Computed values

Crystal	Symmetry	System	Method	Remark	Isotropic hyperfine parameter a(⁶⁹Ga) [MHz]	⁶⁹Ga anisotropic hyperfine parameter b (A∥ = a + 2b) [MHz]
wurtzite gallium nitride	-	substitutional palladium impurity at the gallium site (PdGa), charge +1, spin 1, about C3v symmetry, nucleus: Ga with 4 N at 1.93 to 2.00 Å, 3.23 Å from the atom with the most spin, mean of 3 alike	DFT-HSE06	the isotropic part lacks core polarization	7.23	1.17
monoclinic gallium oxide	-	complex formed by a substitutional zinc impurity at the gallium site and a substitutional nitrogen impurity at the oxygen site (ZnGa–NO), charge +3, spin 1/2, on the Ga site with 4 O at a mean 1.84 Å and the O site with 3 Ga at a mean 1.91 Å, about Cs symmetry, nucleus: Ga with 6 O at 1.86 to 2.25 Å, 2.62 Å from the atom with the most spin	DFT-HSE06	the isotropic part lacks core polarization	42.9	2.87
tetragonal rutile tin dioxide	-	complex formed by a hydrogen interstitial defect and a substitutional gallium impurity at the tin site (Hᵢ–Ga_Sn), charge +1, spin 1/2, about C1 symmetry, nucleus: Ga with 6 O at 1.88 to 2.25 Å, part of the defect, 2.25 Å from the atom with the most spin	DD-PBE0 on HSE06 geometries	the isotropic part lacks core polarization	-18.3	0.36
zinc-blende gallium arsenide	F-43m, cubic	substitutional palladium impurity at the gallium site (PdGa), charge -1, spin 1, about C3v symmetry, nucleus: Ga with 4 As at 2.42 to 2.46 Å, 4.09 Å from the atom with the most spin, mean of 3 alike	r2SCAN on HSE06 geometries	the ground state is unsure; sensitive to the k-mesh; rough, as it's sensitive to the k-mesh; the isotropic part lacks core polarization; in a test radical the isotropic part was over 25% off the all-electron value	-12.6	-0.19